Crystal & Case & Theory & Remark & Removal energy (at the easiest site found, with any ligands taken from the surface) [eV] \\
\hline
H-passivated 4H-SiC(0001), one H per surface Si, after H→Cl exchange of 12.2 atoms per nm² & removal of one surface atom as SiCl(g), 0.98 nm² cell & r2SCAN+rVV10 & not checked against measurements; a rebuilt layer, which a real surface needn't reach; an upper bound; on the hexagonally stacked one of this polytype's two terraces & 8.36 \\